First-principles data

[r²SCAN+U] triclinic O6TaV2 in P1, #1: elastic stiffness C11 = 281 GPa, elastic stiffness C12 = 103 GPa, elastic stiffness C13 = 108 GPa, elastic stiffness C22 = 227 GPa, elastic stiffness C23 = 108 GPa, elastic stiffness C33 = 312 GPa
[r2SCAN] orthorhombic FeP2Ru in Pmc21, #26: elastic stiffness C44 = 113 GPa, elastic stiffness C55 = 121 GPa, elastic stiffness C66 = 146 GPa